First-principles data

PBEsol on r²SCAN geometries gives the recoil ejection of WCl2 from the surface of (110)-oriented tungsten with 4.7 × 10¹⁴ chlorine atoms/cm² added to its bare surface (kick along the outward normal to the group WCl2 as a whole with ligands that it shared with its neighbours, which has 10 W-W and 4 Cl-W bonds to the surface and whose W lies 1.83 Å below the highest atom, 0.85 nm² cell at 0 K) (remark: the same calculation in r2SCAN missed its lab check on differences between elements' cohesive energies) a frozen-atom removal energy (to take neutral WCl2 far away with every atom frozen) of 13.46 eV.
DD-PBE0 on HSE06 geometries predicts that Ag at the Al position in wurtzite aluminium nitride in P63mc, no. 186 (charge +1, spin 3/2, about C3v symmetry, nucleus: Al with 4 N at 1.87 to 1.89 Å, 3.17 Å from the atom with the most spin, mean of 6 alike) has a quadrupole coupling eQVzz/h of ²⁷Al of -2.99 MHz and a net spin on the atom (in its Voronoi cell) of 0.003 electrons.
RPBE on r²SCAN geometries predicts that Nb diffusion via vacancies in RuTi in Pm-3m, no. 221 (substitutional on the Ti site, paired with V_Ti) (remark: not checked against measurements; activation energies built on it missed their lab check) has a migration barrier (in all three dimensions) of 2.84 eV and a top of the highest hop in which the guest moves (above the lowest guest-vacancy pair) of 2.84 eV.
HSE06 gives an O vacancy near the interface of SiO2 on the (0001) and (000-1) faces of 4H-SiC (3.5 Å into the amorphous SiO2 from interface 1, the Si face, (0001), of 4H-SiC against SiO2, total charge +1, reaction: Si-H-Si → Si-Si + H on a nearby anion) (remark: one path at one site in one model; the products have a lower arrangement; not checked against measurements) a reverse barrier of 1.62 eV and a reaction energy (final less initial state) of 0.93 eV.
PBE0-D3(BJ)//ωB97X-D3(BJ) gives gaseous Rh(C2H5)Cl3I (remark: a species has a lower, rearranged form) an energy of the singlet relative to the triplet of 25.0 kJ/mol.
HISS predicts that hydrogen interstitial (H_i) in a-In-Ga-Zn-O with In:Ga:Zn = 1:3:6 (154-atom supercell, sample 3, EF at the CBM, referenced to ½H2) (remark: a learned potential made the glass; not checked against measurements) has a formation energy at the most stable site (charge +1) of -0.46 eV.
r²SCAN+rVV10 gives the reaction Ge-Se + H2 → Ge-H + H-Se of one molecule with one Ge-Se bond in GeSe (amorphous) (cleavage of one 2.48 Å bond selected for a low-lying TS, attacked Ge coordinated to 2 Se and 2 Ge, departing Se to 2 Ge, bond angle 86° at that Se) (remark: barely checked against measurements; a learned potential made the glass; probably about 0.2 eV too low, to judge by coupled cluster on molecules) a transition-state energy (relative to the free gas and the empty glass) of 0.93 eV and an activation barrier (from the molecule's lowest state beside the bond) of 0.91 eV.
rev-vdW-DF2 predicts that an ordered monolayer of the phosphonic acid C6H2F5O3P (R-PO(OH)2 → RPO3H* + H*, R = pentafluorophenyl, H* on a surface anion) on bare monoclinic WO3(001) (3.69 molecules per nm², 2 per cell) (remark: not checked against measurements; protons moved, so the layer isn't quite the equation's product) has a reaction energy per molecule (from the uncoated surface and the gas, negative if favourable) of -2.18 eV and a reaction energy per area (from the uncoated surface and the gas, negative if favourable) of -8.0 eV/nm².